FeAl [Pm-3m], (110) surface, 16.3 Å film
functional: DFT-PBE
magnetic moment: 0.53 μ_B/atom

BiSbSe3, 2D sheet
functional: DFT-PBEsol
electron affinity (EA): 5.19 eV

coesite (SiO2) [C2/c], Sb substituting for Si (site 2 of 2), 1 in 8
functional: DFT-PBEsol
length of lattice vector a: 7.337 Å
b: 12.59 Å
lattice parameter c: 7.687 Å
mean distance between the dopant and its 4 nearest neighbours: 1.983 Å
change in cell volume per atom: 7.143 %

tetragonal LiTiO2 (001) [No. 141], 6.3 Å thick layer
functional: DFT (r2SCAN)
average nearest-neighbor distance ⟨dNN⟩: 2.005 Å
vertical distance between the film's topmost and bottommost nuclei: 4.304 Å
minimum interatomic distance: 1.967 Å

monoclinic Te2Se [No. 5]
functional: optB88-vdW
theoretical largest eigenvalue gap in the neighborhood of the Fermi level: 0.352 eV
theoretical E_LUMO − E_HOMO: 0.352 eV

anatase HfO2 (001), 13.1 Å thick layer
functional: DFT (r2SCAN)
VBM depth below vacuum: 6.16 eV

C15 HfFe2, Mo(Fe) defect, 1/16 substitution
functional: DFT-PBEsol
remark: doubtful: it includes the strain energy of another functional's geometry
ΔE_sub: 0.81 eV

NiZnAs2Te2 [Pmn21], (100) surface, 4.3 Å film
functional: DFT-PBEsol
E_surf: 0.37 J/m²

D03 Fe3Ni (110), 4.0 Å thick layer
functional: DFT-PBEsol
E_surf: 2.44 J/m²

LiBeIrCu [F-43m], Ag substituting for Cu, 1 in 8
functional: DFT-PBEsol
mean density of states in a window of roughly ±0.4 eV centred on EF: 0.264 states/eV per atom

rhombohedral Ba2N (11-20) [No. 166], 9.8 Å thick layer
functional: DFT (r2SCAN)
E_surf: 0.34 J/m²

Cd4HgTe5 [Imm2], (100) surface, 9.2 Å film
functional: PET-OMat-S (machine-learned potential)
E_surf: 0.17 J/m²

orthorhombic Ca2PtZn (010) [No. 38], 8.5 Å thick layer
functional: PET-OMat-S (machine-learned potential)
E_surf: 0.62 J/m²

rhombohedral CsICl2 [No. 166], neutral V(Cl) defect, 32-atom supercell, referenced to the pure elements
functional: PBE+D4
remark: doubtful: it includes the strain energy of another functional's geometry
formation energy E_f: 1.75 eV

YScAlN3 [P3m1]
functional: DFT-PBEsol
remark: doubtful: it includes the strain energy of another functional's geometry
ΔEf: -1.67 eV atom⁻¹

ScGaAl2N4 [P4mm], (110) surface, 4.3 Å film
functional: DFT-PBE
average nearest-neighbor distance ⟨dNN⟩: 2.024 Å
vertical distance between the film's topmost and bottommost nuclei: 2.270 Å
minimum interatomic distance: 1.956 Å

trigonal W3TiSi2C6 [No. 157]
functional: DFT-PBEsol
remark: doubtful: the cell and its end members may not have kept one structure
ΔH_mix relative to WSiC2 (P3m1) and WTiC2 (P3m1): 234.7 meV per atom

GeSiO4 [C2221], (110) surface, 5.0 Å film
functional: vdW-DF-cx
electron affinity (EA): 4.00 eV

tetragonal ordered InP0.6Sb0.4 (100) [No. 119], 4.3 Å thick layer
functional: PBE+D3
theoretical minimum direct band gap: 1.118 eV

rhombohedral Mg3Zn4O7 [No. 160], neutral V(Zn) defect (site 1 of 4), supercell of 42 atoms
functional: r²SCAN+D4
M_tot per cell: 1.994 μ_B
largest local spin magnetic moment μ_spin: 0.364 μ_B

CdSnSb2 [R3m]
functional: DFT-PBEsol
ΔEf: 0.04 eV atom⁻¹

MgIn2Se4 [R-3m], sheet, 2 layers
functional: PBE+D3(BJ)
electron affinity (EA): 4.86 eV

ordered W0.5Mo0.5Te1.5S0.5, 2D sheet
functional: optB88-vdW
remark: doubtful: it includes the strain energy of another functional's geometry
mixing enthalpy ΔH_mix with respect to WMoTe4 and WMoS4 in the same 2D structure: -14.37 meV per atom

monoclinic ordered SnSe1.25S0.75 [No. 8], 2D sheet, 3-layer stack
functional: DFT (LDA)
remark: doubtful
VBM depth below vacuum: 6.16 eV